Calculated properties

crystal; space group; system; functional; remark; mean nearest-neighbour distance [Å]; extent of the slab's atomic coordinates along the surface normal [Å]; separation of the closest pair of atoms [Å]
BaFeCoAs2; I-4m2; (100) facet, t_film = 5.9 Å; GGA-PBE; doubtful; 2.503; 4.417; 2.245
ScMnNi2P2; Pmc21; (010) facet, t_film = 20.6 Å; GGA-PBEsol; -; 2.320; 19.48; 2.180